First-principles data

HSE06 hybrid DFT gives the (100) face of PdAu3In2 intermetallic (C2/m, monoclinic) (thickness t = 17.8 Å) a work function of 4.33 eV.

r2SCAN meta-GGA predicts that the (100) face of hafnium tantalum nitride HfTa2N (P4/nmm, tetragonal) (thickness t = 6.5 Å) has a work function of 3.81 eV.

DFT (PBEsol) gives the (11-20) surface of CoNi2Cu (R-3m) (4.9 Å film) a work function of 4.54 eV.

HSE06 hybrid DFT predicts that the (010) face of Hf2Co4Ga3 intermetallic (C2/m, monoclinic) (thickness t = 8.6 Å) (remark: doubtful) has a work function of 4.20 eV.

HSE06 hybrid DFT predicts that the (110) face of PdAuIn2 intermetallic (Fm-3m, cubic) (thickness t = 7.0 Å) has a work function of 4.47 eV.

mBEEF predicts that the (110) face of AgZn2Ga intermetallic (P4/mmm, tetragonal) (thickness t = 9.6 Å) (remark: doubtful) has a work function of 4.37 eV.

HSE06 hybrid DFT predicts that a (110)-oriented film of TiNbVIr intermetallic (≈13-Å-thick layer) has a work function of 4.49 eV.

DFT (PBEsol) gives the (11-20) face of chromium titanium hafnium nitride CrTiHfN3 (P3m1, trigonal) (thickness t = 4.6 Å) (remark: not the ground state) a work function of 3.80 eV.

MS-B86bl predicts that the platinum monoboride(10-10) surface (P-3m1, trigonal) (thickness t = 8.0 Å) (remark: doubtful) has a work function of 5.26 eV.

DFT (PBEsol) predicts that the (110) face of HfNbMn2 intermetallic (Fm-3m, cubic) (thickness t = 6.5 Å) has a work function of 4.46 eV.

rev-vdW-DF2 predicts that the (0001) face of Mg2PdAl intermetallic (P63/mmc, hexagonal) (thickness t = 12.9 Å) has a work function of 3.18 eV.

BEEF-vdW gives the (100) face of tantalum molybdenum silicide TaMoSi (Pnma, orthorhombic) (thickness t = 13.6 Å) a work function of 3.83 eV.

r2SCAN meta-GGA gives the (11-20) surface of La2RhSe (R-3m) (8.2 Å film) a work function of 2.92 eV.

DFT-LDA predicts that the (10-10) face of yttrium manganese aluminum silicide Y3MnAl3Si2 (P-62m, hexagonal) (thickness t = 17.7 Å) (remark: not the ground state) has a work function of 2.93 eV.

DFT (PBEsol) gives the (10-11) surface of FeNi6 (R-3) (4.1 Å film) a work function of 4.67 eV.

LDA+SOC predicts that a (0001)-oriented film of Au2Ag3 intermetallic (roughly 12 Å in thickness, a {111} face of the cubic parent, outermost silver substituted with palladium) has a work function of 5.60 eV.

MS-PBEl predicts that the (010) surface of Hf2ZrTiN2 (Amm2) (11.2 Å film) has a work function of 3.45 eV.

r2SCAN meta-GGA gives the (001) face of IrAg2Zn8 intermetallic (Immm, orthorhombic) (thickness t = 5.7 Å) a work function of 4.03 eV.

DFT-LDA predicts that a sheet of Au2SbF8 (C2/m) (2 layers) (remark: doubtful) has a work function of 8.37 eV.

DFT (PBEsol) predicts that the (11-20) face of chromium rhodium nitride Cr2RhN (R3m, rhombohedral) (thickness t = 6.7 Å) (remark: doubtful) has a work function of 4.40 eV.

DFT (PBEsol) predicts that the (11-20) face of BaGaAl intermetallic (P-6m2, hexagonal) (thickness t = 4.4 Å) has a work function of 2.95 eV.

HSE06 hybrid DFT predicts that the (100) face of TiPd3 intermetallic (I4/mmm, tetragonal) (thickness t = 3.9 Å) has a work function of 4.63 eV.

DFT (PBEsol) gives the (100) face of Cu2Zn3 intermetallic (Fdd2, orthorhombic) (thickness t = 8.7 Å) a work function of 4.66 eV.

HSE06 hybrid DFT predicts that a (001)-oriented film of La3Y2Au3 intermetallic (film thickness ~11 Å, plane indexed on the ordered lattice) has a work function of 2.94 eV.